Calculated properties

Within r²SCAN, Au (Fm-3m) is found to have an electronic DOS in a window of about ±0.2 eV centered on the Fermi energy of 0.271 states/eV per atom and an average band velocity magnitude at E_F of 14.22 10⁵ m/s.